Computed values

Formula & Symmetry & System & Method & Remark & Result \\
\hline
VTiMnO4 & Cm, #8 & - & WC & - & net magnetic moment μ 0.37 μ_B/atom \\
PdO2F2 & P-1, #2 & under 0.5 GPa pressure & HSE06+D3 & - & theoretical electronic band gap 2.32 eV \\
Sr2Au4AgSn3 & P-4m2 & -1% biaxial strain in the (001) plane & v2-sregTM & - & density of states N(E) averaged over approximately EF ± 0.2 eV 0.371 states/eV per atom \\
Hf3FeRh2 & P4/mmm & +2.4% biaxial strain in the (001) plane & MACE-MPA-0 (machine-learned potential) & - & atomic volume 17.0 Å^3/atom \\
Co21B6Sn2 & Fm-3m, #225 & - & MACE-MPA-0 (machine-learned potential) & - & atomic volume 10.2 Å^3/atom \\
Ga2K2As3 & P2_1/c, #14 & - & HSE06 & - & minimum distance from K to its nearest neighbors 3.153 Å; maximum first-shell bond length around potassium 3.683 Å \\
Hg3TeSe2 & Cmc21 & -1% uniaxial strain along [001] & GAM & - & atomic volume 34.9 Å^3/atom \\
Pt4MoNb5 & P4/mmm, #123 & - & WC & - & density of states N(E) averaged over approximately EF ± 0.2 eV 1.029 states/eV per atom \\
CoSr2B2O6 & C2/m, #12 & +3% (001) biaxial strain, out-of-plane dimension fixed & PBEsol+DMFT & - & maximum long-time d-shell magnetic moment in the paramagnetic phase 2.900 μ_B; instantaneous d-shell moment (maximum over sites) 2.917 μ_B \\
Cu4B4TeSSe6 & P1, #1 & - & HSE06 & - & theoretical lowest direct bandgap 2.236 eV \\
corundum-type In2S3 & - & +3.6% shear deformation between [11-20] and [1-100] & GLLB-SC & - & electron effective mass 0.12 m_0 \\
Sr2Cu2O5 & Pbam & -1% uniaxial strain along [001] & r2SCAN & - & maximum first-shell bond length around oxygen 2.094 Å; average lateral strain 0.366 % \\
Al5Ga3PAs7 & R3m, #160 & under 4.5 GPa pressure & PBEsol & - & atomic volume 21.3 Å^3/atom \\
AlCoCu & P-62m, #189 & - & PBEsol & - & atomic volume 11.8 Å^3/atom \\
RhCs2Cl5 & P4/mmm, #123 & - & AM05 & doubtful: it includes the strain energy of another functional's geometry & enthalpy of formation -1.27 eV per atom \\
AlPtCoTi & P4_222, #93 & - & LDA & doubtful: it includes the strain energy of another functional's geometry & enthalpy of formation -0.72 eV per atom \\
AgGdOSe & P4/nmm, #129 & - & r2SCAN & - & enthalpy of formation -2.13 eV per atom \\
Li2SnTe3 & Imm2 & - & TM & - & enthalpy of formation -0.58 eV per atom \\
C4H9Cl2F3O3PSeSb & P2_1/c, #14 & - & r²SCAN+D3(BJ)-ATM & - & electron effective mass 2.32 m_0 \\
Al4BP5 & I-4m2, #119 & - & r2SCAN & - & ρ_calc 2.439 g/cm3; average nearest-neighbor distance ⟨dNN⟩ 2.277 Å; lattice constant a 3.711 Å; unit-cell parameter c 27.05 Å; mean distance d_avg of the 4 nearest atoms from the Al site 2.338 Å \\
TiW3C2Ge2 & P3m1, #156 & - & PET-MAD-S 1.6 (machine-learned potential) & - & enthalpy of formation -0.17 eV per atom \\
VMnFeGa & F-43m & - & rVV10 & - & Poisson's ratio (Hill) 0.282; polycrystalline longitudinal sound velocity 6.643 km s⁻¹; polycrystalline transverse sound velocity 3.659 km s⁻¹; θD from elastic constants 529.0 K \\
Fe3Ni4Co & I4/mmm, #139 & - & PBEsol & doubtful & density of states N(E) averaged over approximately EF ± 0.4 eV 0.821 states/eV per atom; spin polarisation near the Fermi level -36.75 %; highest spin magnetic moment among all atomic sites 2.723 μ_B \\
V2WN3 & P3 & +1% biaxial strain in the (0001) plane & PBEsol & - & atomic volume 9.8 Å^3/atom \\
Au7PtHf & Imm2, #44 & - & HSE06 & - & atomic volume 17.6 Å^3/atom \\
Rh2CrAg & P4/mmm, #123 & - & PET-OMat-S (machine-learned potential) & - & isotropic shear modulus μ (Hill approximation) 69.71 GPa; VRH Young's modulus 183.7 GPa; elastic constant C11 318.6 GPa; elastic constant C12 74.46 GPa; elastic constant C13 125.5 GPa; elastic constant C33 226.1 GPa \\
NbNaCs2OH5 & I4mm, #107 & - & r2SCAN & - & theoretical electronic band gap 0.00 eV \\
Li2SiWO6 & R3, #146 & - & r2SCAN & doubtful: two programs disagree under PBEsol & reciprocal of the direction-averaged inverse hole effective mass 3.049 m_0 \\
Ni5Cu4Sn2Sb & P3m1 & - & revTPSS & doubtful: it includes the strain energy of another functional's geometry & enthalpy of formation -0.04 eV per atom \\
LuSbO4 & I4_1/amd, #141 & - & vdW-DF-C09 & doubtful: it includes the strain energy of another functional's geometry & enthalpy of formation -2.21 eV per atom \\
CoCaS2O8 & C2/m, #12 & uniaxially strained by -1% along [100] & evGW@r²SCAN & - & theoretical electronic band gap 8.00 eV \\
RuW2Ta & Fm-3m, #225 & constrained to the TaW2Ag lattice & OFR2 & - & theoretical electronic band gap 0.00 eV \\